PET-OMAD-S (machine-learned potential) gives PdPtCu2 (P4/mmm) (remark: doubtful: the cell and its end members may not have kept one structure) an energy of mixing from PdCu and PtCu in the Pm-3m structure of -15.03 meV/atom.